Crystal	Symmetry	System	Functional	Remark	Result
HfNbTe4	P-3m1, no. 164	Al at the Nb position, 1 of 4 replaced	rMS-RPBEl	doubtful: it includes the strain energy of another functional's geometry	substitutional energy 0.7 eV
MoTlOI4	C2	sheet, 1 layer	r2SCAN+rVV10	not the ground state	E_vac − E_CBM 5.2 eV
CdHg2Te3	Pmm2, no. 25	-	SCAN	doubtful: it includes the strain energy of another functional's geometry	formation energy from the elements -0.3 eV/atom
Si5C3	P3m1	-	r2SCAN+rVV10	-	near-Fermi-level density of states (DOS, window half-width ≈ 0.4 eV) 0.189 states/eV per atom